{"compound": "Th₃Si₄", "space_group": "Immm", "method": "r²SCAN", "shear modulus [GPa]": 52, "tensile modulus [GPa]": 133}